Simulation summary

At the GLLB-SC level, AlGaP2Te4Se4 [P1] shows an average electron effective mass of 0.65 mₑ.
According to GFN1-xTB (tight binding), AlB4N5 [I-4] (+3% axial strain in the [001] direction) has an average electron effective mass of 1.80 mₑ.
According to GLLB-SC, MgScAlTe4 [I-4] (uniaxial strain ∥ [110]: +1%, transverse dimensions constant) has an average electron effective mass of 0.57 mₑ.
At the DFT (r2SCAN) level, Ba3MoO6 [C2/m] shows an average electron effective mass of 0.88 mₑ.